Computed values

| Compound | System | Functional | Remark | Common logarithm of the forward reaction rate coefficient (per second, from the adsorbed state) at 250 °C |
|---|---|---|---|---|
| O-bound bis(tert-butylimido)(dimethylamido)molybdenum fragment from the reaction of Mo(NtBu)2(NMe2)2 with surface O-H (byproduct HNMe2) on amorphous Al2O3 having 7.2 OH per nm² | reaction Mo(NtBu)2(NMe2)* + H2 → MoH(NtBu)(NHtBu)(NMe2)*, at a gas pressure of 10 Pa, in a 2.22 nm² simulation cell | transition-state theory on optB88-vdW//r2SCAN+rVV10 | not checked against measurements; one patch of a glass that a learned potential made; the precursor's own reaction is doubtful; the slab has a lower form; with estimated vibrations | -5.1 |
| bare TiN(100) surface | reaction [C2H5O]* + RuCp2 → C5H5* + [C2H5O]Ru(C5H5) (RuCp2 = bis(cyclopentadienyl)ruthenium) at a full inhibitor layer of ethanol (bound by EtOH → C2H5O* + ½ H2; 6.7 per nm²), less one molecule per cell,, at a gas pressure of 10 Pa, in a 1.78 nm² simulation cell | transition-state theory on optB88-vdW//r2SCAN+rVV10 | not checked against measurements; a lower path may exist; from a constrained structure, not a true saddle; its electronic state is in doubt; with estimated vibrations | -31.8 |
| bare ruthenium(0001) | reaction [C6H17N2Si]* + HfCl4 → Cl* + [C6H17N2Si]HfCl3* at a full inhibitor layer of bis(dimethylamino)dimethylsilane (bound by SiMe2(NMe2)2 → SiC6H17N2* + ½ H2; 1.9 per nm²), at a gas pressure of 10 Pa, in a 1.57 nm² simulation cell | transition-state theory on rev-vdW-DF2//r2SCAN+rVV10 | not checked against measurements; from a constrained structure, not a true saddle; the constraint may raise the top; with estimated vibrations | 2.7 |
| amorphous SiO2 with 4.1 OH/nm² | reaction O-H* + Mo(NtBu)2(NMe2)2 → O-Mo(NtBu)2(NMe2)* + HNMe2 (Mo(NtBu)2(NMe2)2 = bis(tert-butylimido)bis(dimethylamido)molybdenum) at a full inhibitor layer of butylphosphonic acid (bound by BuPO3H2 + OH* → PC4H10O3* + H2O; 3.4 per nm²), less one molecule per cell,, at a gas pressure of 10 Pa, in a 1.45 nm² simulation cell | transition-state theory on optB88-vdW//r2SCAN+rVV10 | not checked against measurements; a lower path may exist; one patch of a glass that a learned potential made; the slab has a lower form; with estimated vibrations | -1.0 |
| amorphous HfO2 with 6.7 OH/nm² | reaction HfCl4 → HfCl3* + Cl* at a full inhibitor layer of methanesulfonic acid (bound by MeSO3H + OH* → CH3SO3* + H2O; 4.2 per nm²), less one molecule per cell,, at a gas pressure of 10 Pa, in a 1.19 nm² simulation cell | transition-state theory on rev-vdW-DF2//r2SCAN+rVV10 | not checked against measurements; one patch of a glass that a learned potential made; the reference layer relaxed to a lower form; with estimated vibrations | 3.1 |
| bare platinum(111) | reaction Hacac → C5H7O2* + H* (by C-H scission, with further changes of bonds; Hacac = acetylacetone (enol)), at a gas pressure of 10 Pa, in a 1.07 nm² simulation cell | transition-state theory on optB88-vdW//r2SCAN+rVV10 | r2SCAN+rVV10 missed its lab check on sticking probabilities; its electronic state is in doubt; with estimated vibrations | 6.7 |
| amorphous Ta2O5 with 4.7 OH groups per square nanometer and surface-bound MoCl4 and Cl from MoCl5 dissociation (one surface oxygen atom abstracted by the molybdenum atom in the relaxed product) | reaction MoOCl4* + H2 → MoHCl4(OH)*, at a gas pressure of 10 Pa, in a 1.27 nm² simulation cell | transition-state theory on rev-vdW-DF2//r2SCAN+rVV10 | not checked against measurements; a higher saddle may lie on the way; one patch of a glass that a learned potential made; the precursor's own reaction is doubtful; the reference surface relaxed to a lower form; the slab has a lower form; with estimated vibrations | -7.3 |
| bare Mo(110) | reaction [C6H5N]H* + Ru(EtCp)2 → [C6H5N]Ru(EtCp)* + EtCpH (Ru(EtCp)2 = bis(ethylcyclopentadienyl)ruthenium) at a full inhibitor layer of aniline (bound by aniline → C6H6N* + ½ H2; 2.6 per nm²), 1.54 nm² cell, gas at 10 Pa | transition-state theory on optB88-vdW//r2SCAN+rVV10 | not checked against measurements; with estimated vibrations | -16.2 |